Computed values

PBEsol ΔSCF on r²SCAN+rVV10 geometries gives a surface Sr atom (bonded to 8 O; 0.2 Å below the surface's top heavy atom; one of 8 alike) of bare tetragonal SrTiO3(001), SrO-ended (remark: its lab check passed, but had no case like this; the real surface's full reconstruction is left out) a core-level Sr 3d5/2 binding-energy shift (relative to the substrate's own line) of 0.84 eV.